{"compound": "Pb2SO4F2(001) surface", "space_group": "C2/c, no. 15", "system": "8.2 Å film", "method": "PBEsol", "electron affinity [eV]": 2.15}
{"compound": "WZnO4(010) surface", "space_group": "P21/c, no. 14", "system": "4.7 Å film", "method": "r2SCAN+SOC", "electron affinity [eV]": 4.24}
{"compound": "θ-Al2O3(100) surface", "system": "5.7 Å film", "observed": "Al2O3 (phase not stated): electron affinity 1.35 eV", "method": "LDA", "electron affinity [eV]": 2.92}
{"compound": "AlInS3", "system": "nanosheet", "method": "PBEsol", "electron affinity [eV]": 4.63}
{"compound": "scheelite-type VHoO4(001) surface", "system": "11.1 Å film", "method": "HSE12s", "electron affinity [eV]": 4.08}
{"compound": "BaLiP(11-20) surface", "space_group": "P63/mmc, no. 194", "system": "6.7 Å film", "method": "HSEsol", "electron affinity [eV]": 2.52}
{"compound": "TlBeSbCl6", "space_group": "P3, no. 143", "system": "nanosheet, 2 layers", "method": "r2SCAN", "remark": "doubtful", "electron affinity [eV]": 1.66}
{"compound": "AuScBaS3(010) surface", "space_group": "P21/m, no. 11", "system": "7.8 Å film", "method": "PBEsol", "electron affinity [eV]": 3.38}
{"compound": "TiBaF6(11-20) surface", "space_group": "R-3m, no. 166", "system": "11.1 Å film", "method": "HISS+SOC", "electron affinity [eV]": 3.92}
{"compound": "Li2PbGeS3Se", "space_group": "Cm", "system": "(010) surface, 13.8 Å film", "method": "EV93", "electron affinity [eV]": 2.46}
{"compound": "scheelite-type MoCaO4(001) surface", "space_group": "I41/a, no. 88", "system": "8.5 Å film", "method": "HSE06", "electron affinity [eV]": 3.70}
{"compound": "AuSrAs(11-20) surface", "space_group": "P-6m2, no. 187", "system": "8.9 Å film", "method": "PBEsol", "electron affinity [eV]": 3.50}